First-principles data

| Compound | Symmetry | Method | Bandgap calculated with spin–orbit coupling (SOC) [eV] |
|---|---|---|---|
| orthorhombic Ge<sub>7</sub>O<sub>16</sub>Pb | Cmmm | HSE06 | 2.76 |
| Ba3SrPb2Ti2O12 | R-3 | HSE06 | 3.09 |